Calculated properties

With rev-vdW-DF2//r²SCAN+rVV10, we obtain for the etch step Br2(g) → Br (on a further Si) + Br (on a further Si), with the surface's Si-Si parted, and Si-H formed (the first reaction of Br2 near the Ge-Si back bond of (*Si)GeBr3) on Si(111), with one H on each top Si atom (1.15 nm² cell) (remark: r2SCAN+rVV10 missed its lab check on barriers; another bond may react more easily) a forward barrier from the adsorbed state of 0.72 eV, an energy of the transition state with respect to the infinitely separated reactants of 0.28 eV, a backward barrier of 0.35 eV and a ΔE‡_overall (maximum of Ej − Ei with state j after state i) of 0.72 eV.
With PBEsol, we obtain for a single adsorbed molybdenum atom on (111)-oriented platinum strained 1.5% in biaxial tension (remark: not checked against measurements) an activation energy for adatom hopping along the easiest direction of 0.563 eV and an activation barrier for atomic exchange between the adatom and the surface layer of 0.961 eV.
With BEEF-vdW on rescaled rev-vdW-DF2 geometries, we obtain for Sb_Si in the outermost plane of the mixed Si/Ti-terminated C54-TiSi2(131) surface (unit cell with a < b < c) (remark: the same calculation in rev-vdW-DF2 missed its lab check on pure metals) a Sb-on-Si defect formation energy E_f (chemical potentials: gas-phase SbH3 − 3/2 H2 for Sb, elemental solid for Si) of -1.76 eV and an energy of the impurity at this site relative to the same kind of site 4.6 Å deep (negative means more stable here) of -1.63 eV.
With r²SCAN, we obtain for an O atom (bonded to 1 In and 2 Ga; 3.09 Å from the defect) at an O vacancy (charge 0; the missing O was bonded to 1 In, 1 Ga and 1 Zn; nearest metals Ga at 1.6 Å, Zn at 1.6 Å, In at 1.9 Å, Ga at 3.5 Å and Ga at 3.6 Å) in amorphous InGaZnO4 quenched at 3 K/ps (remark: such values missed their lab check; a learned potential made the glass) a ¹⁷O quadrupolar coupling constant C_Q of 5.83 MHz and a quadrupolar asymmetry parameter ηQ of 0.10.
With r²SCAN, we obtain for the point defect S_Zn in sphalerite (ZnS) (total magnetization (μB): 0 for q = 0, 1 for q = -1) (remark: a lower electronic state was found; one vibration describes it poorly; such values missed their lab check) a Huang–Rhys factor in charge state 0, starting from the geometry of charge state -1 of 44, an effective harmonic phonon energy of the q = 0 potential energy curve in the 0/-1 configuration coordinate diagram of 17 meV, a Huang–Rhys factor in charge state -1, starting from the geometry of charge state 0 of 67, an effective harmonic phonon energy of the q = -1 potential energy curve in the 0/-1 configuration coordinate diagram of 18 meV and a full width at half maximum of the emission band at 0 K for hole capture at charge -1 of 0.23 eV.
With HSE06, we obtain for the point defect S_O in HfZrO4 (space group Pc) (O site, 2 Hf + 2 Zr neighbours at a mean 2.19 Å, net moment 0 μB at charge +4 and 1 μB at charge +3, metastable form at charge +3) (remark: it has rearranged away from the named sites; one charge is never the lowest (negative U); the host also self-traps holes; such energies were too low in their lab check) a vertical emission energy for recombination of a valence band hole with the defect in charge state +3 of 0.07 eV and a vertical valence-band-to-defect transition energy, initial charge +4 of 4.92 eV.
With HSE06, we obtain for Zn on Ga's site next to a vacancy of Ga in wurtzite GaN (space group P63mc) (net spin 3 μB at charge -1 and 2 μB at charge -2) (remark: the spin is unsure; the pair isn't bound at some charges; such values missed their lab check) a free-to-bound emission linewidth at 0 K (electron capture in charge state -1) of 0.37 eV and a full width at half maximum of the emission band at 0 K for hole capture at charge -2 of 0.33 eV.
Calculations on a Si dangling bond back-bonded to three Si atoms near the HfO2/Si(001) interface (0.6 Å into the Si from interface 1, the upper (001) face of Si against HfO2, total charge -1, reaction: Si-H + H in a bond of the channel → bare Si + H2) with r²SCAN (remark: one path at one site in one model; the same calculation in HSE06 missed its lab check) yield an energy of the initial state relative to the neutral dangling bond alone, H2 in the gas and an electron at the conduction edge of Si of 0.23 eV and an energy of the transition state relative to the neutral dangling bond alone, H2 in the gas and an electron at the conduction edge of Si of 1.03 eV.
With PBEsol ΔSCF on r²SCAN+rVV10 geometries, we obtain for a C atom (in CH3; bonded to 3 H, and to 2 Cu of the surface) of the adsorbed product of the step AlMe3 → AlMe2* + Me* on clean Cu(110) surface (θ = 0.93 nm⁻²) (remark: its lab check passed, but had no case like this; the product may have lower forms) a C 1s core-level binding energy (CLBE, Fermi-level reference, aligned to one measured peak) of 283.59 eV.
Calculations on polar orthorhombic (Pca21) Hf0.5Zr0.5O2 with Ba on 3.12% of the cation sites and compensating vacancies on 1.56% of the O sites ((001) film at -3% biaxial strain, one quasi-random Zr16Hf15BaO63 cell, uniform polarization reversal with oxygen crossing the cation planes, through Pbcm) with LDA (remark: not checked against measurements) yield a polarization switching barrier of 106.6 meV per formula unit, a total energy change on polarization reversal with the dopant configuration frozen of 0.3 meV per formula unit and a Ps = ΔP/2 along the c axis of 62.8 μC/cm2.
With harmonic transition-state theory on RPBE//rev-vdW-DF2, we obtain for the reaction cyclo[C(CCH2)CHCHCHCH]* → cyclo[C(CCH2)CCHCHCH]* + H* on Co/Si-terminated CoSi2(110) a base-10 logarithm of the forward reaction rate constant in s⁻¹ at 200 °C of 9.7, a base-10 logarithm of the forward reaction rate constant in s⁻¹ at 300 °C of 10.5, a base-10 logarithm of the forward reaction rate constant in s⁻¹ at 400 °C of 11.1, a 300 °C reverse rate constant per site at unit coverages, log10(k/s⁻¹) of 7.2 and a log10 of the reactive uptake coefficient per gas-surface collision at T = 300 °C of 0.0.
With r²SCAN molecular dynamics, we obtain for one impact of a neutral 5 eV O atom on clean Ru(0001) surface (normal incidence, impact parameter 0.77 Å to a topmost Ru and 1.30 Å to a second Ru 2.0 Å below the top, T = 0 K) (remark: not checked against measurements; one trajectory, not a mean) a number of broken bonds remaining in the slab of 0.00.
Calculations on a Ga atom (neighbours O at 1.82, 1.85, 2.09 and 2.10 Å; H at 1.55 Å; nearest metal In at 3.20 Å; 1.55 Å from the defect) at an O vacancy holding one H (charge -1; as H on metal; the missing O was bonded to 1 In and 2 Ga; nearest metals Ga at 1.7 Å, Ga at 1.9 Å, In at 1.9 Å, In at 3.2 Å and In at 3.3 Å) in non-crystalline In-Ga oxide of metal composition In:Ga = 2:1 with HSE06 on r²SCAN geometries (remark: such values missed their lab check; a learned potential made the glass; it may ionize in a larger cell; metals trap two of the electrons, and in HSE06 such forms are almost never as stable as charge +1) yield a gallium-71 quadrupolar coupling C_Q of -34.7 MHz and a quadrupolar asymmetry parameter ηQ of 0.78.
Calculations on the point defect Ta_Ga in GaAlSb2 (space group P-4m2) (atomically ordered alloy) with HSE06 yield a most positive thermodynamically stable charge state of 1 e and a lowest stable defect charge state of 0.00 e.
With PBEsol on r²SCAN geometries, we obtain for Mo migration by the interstitial mechanism in VN (space group P-6m2) (remark: not checked against measurements) a true interstitial energy above the ground-state configuration on a host lattice site of 1.71 eV.
With LDA, we obtain for wurtzite ZnO with cerium substituted on 4.17% of cation sites and a compensating cation-vacancy concentration of 4.17% of cation sites (0 GPa, Zn44Ce2O48 quasirandom supercell, single configuration) (remark: the same calculation in r2SCAN+rVV10 missed its lab check) a basal-plane high-frequency permittivity ε∞,11, 3 ∥ c of 4.95 and an ε∞ (E ∥ c) of 5.11.